Calculated properties

Calculations on Ca2HfO4 in I4/mmm with MGGAC yield a computed E$_{gap}$ of 4.36 eV.
With HSE06, we obtain for WPt$_2$Al$_4$ in R$\bar{3}$m a computed E$_{gap}$ of 0.00 eV.
With r2SCAN, we obtain for Th$_2$NAsO in P2/m a computed E$_{gap}$ of 0.95 eV.
With HSE06, we obtain for VTaMoIr in F-43m a computed E$_{gap}$ of 0.00 eV.